r²SCAN+rVV10 with HSE06 band edges predicts that Pt on Pb's site in rock-salt PbSe in Fm-3m (remark: a further charge may be stable; a charge may not be stable; this method missed its lab check) has a lower limit of the stable charge states of 0.00 e.

r²SCAN+rVV10 with HSE06 band edges predicts that an antimony-on-tellurium substitution (Sb$_{Te}$) in ordered Mg$_{0.75}$Cd$_{0.25}$Te in P$\bar{4}$3m (ordered alloy) (remark: this method missed its lab check) has a lower limit of the stable charge states of -1 e.

DD-RSH-CAM predicts that Ir on Hf's site in monoclinic HfO2 in P21/c (remark: a further charge may be stable) has a lower limit of the stable charge states of -5 e.

r²SCAN with HSE06 band edges gives an interstitial tungsten atom (W$_{i}$) in ordered Ga$_{0.75}$Al$_{0.25}$P in P$\bar{4}$3m (ordered alloy) (remark: a lower state may be missing) a lower limit of the stable charge states of 0.00 e.